Simulation summary

With HSE06, we obtain for a 2D sheet of Hf₂ZrS₃Se₃ an E_vac − E_CBM of 4.9 eV.

Calculations on a sheet of Ga3As2N (on the lattice of Ga3P2N) with LDA yield an E_vac − E_CBM of 3.9 eV.

With HSE03, we obtain for a 2D sheet of SnGePCl (strained +2.25% along both in-plane axes) an E_vac − E_CBM of 4.3 eV.

With r²SCAN, we obtain for a 2D sheet of ordered In₀.₅Ga₀.₅S (remark: doubtful) an E_vac − E_CBM of 4.4 eV.

Calculations on a 2D sheet of PbSeO₃ with HSE06@PBE yield an E_vac − E_CBM of 5.0 eV.

With HSEsol, we obtain for a 2D sheet of ordered Hf₀.₅Zr₀.₅Se₂ (uniaxial strain of +1.2% in the sheet plane, transverse to the shortest primitive vector) an E_vac − E_CBM of 5.0 eV.

Calculations on a 2D sheet of ordered W₀.₅Mo₀.₅O₃ with r²SCAN (remark: doubtful) yield an E_vac − E_CBM of 8.7 eV.

With HSE06@PBE, we obtain for a 2D sheet of H₂CdO₂ (strained +2% along both in-plane axes) an E_vac − E_CBM of 1.9 eV.

Calculations on a 2D sheet of ordered Cd₀.₅Zn₀.₅Cl₂ (strained +3.6% along both in-plane axes) with LDA yield an E_vac − E_CBM of 4.2 eV.

With HSE06+SOC, we obtain for a 2D sheet of HfSSe (remark: doubtful) an E_vac − E_CBM of 4.7 eV.

With optB86b-vdW, we obtain for a 2D sheet of ordered SnS₁.₂₅Se₀.₇₅ (remark: doubtful) an E_vac − E_CBM of 5.2 eV.

Calculations on a 2D sheet of PtSe₂ (lattice fixed to that of PtS₂) with PBEsol yield an E_vac − E_CBM of 4.3 eV.

Calculations on a 2D sheet of HfSnMoS₆ with PBE yield an E_vac − E_CBM of 5.5 eV.

With AM05, we obtain for a sheet of Si2AsP (-1% biaxial strain in its plane) an E_vac − E_CBM of 3.6 eV.

Calculations on a 2D sheet of Sb₂Te₃ (strained +0.5% along both in-plane axes) with PBE+D3(BJ) yield an E_vac − E_CBM of 4.2 eV.

Calculations on a sheet of Bi2InSbSe6 with PBEsol+D3(BJ) (remark: doubtful) yield an E_vac − E_CBM of 5.0 eV.